Simulation summary

According to hybrid DFT (HSE06), Y3VO6 [R-3, no. 148] has a κ-weighted median phonon MFP (HSE06, BTE, 300 K) of 59.9 nm and a relative contribution of four-phonon processes to the scattering of heat-carrying modes at room temperature, from the Boltzmann transport equation with HSE06 of 2.4 %.
According to hybrid DFT (HSE06), Sc3GeN2 [P6_3/mmc, no. 194] has a κ-weighted median phonon MFP (HSE06, BTE, 300 K) of 41.4 nm and a relative contribution of four-phonon processes to the scattering of heat-carrying modes at room temperature, from the Boltzmann transport equation with HSE06 of 12.1 %.
According to hybrid DFT (HSE06), Ca2LaRuO6 [Pc] has a κ-weighted median phonon MFP (HSE06, BTE, 300 K) of 24.8 nm and a relative contribution of four-phonon processes to the scattering of heat-carrying modes at room temperature, from the Boltzmann transport equation with HSE06 of 16.3 %.
According to hybrid DFT (HSE06), CaV3O7 [Pnma, no. 62] has a κ-weighted median phonon MFP (HSE06, BTE, 300 K) of 27.0 nm and a relative contribution of four-phonon processes to the scattering of heat-carrying modes at room temperature, from the Boltzmann transport equation with HSE06 of 11.9 %.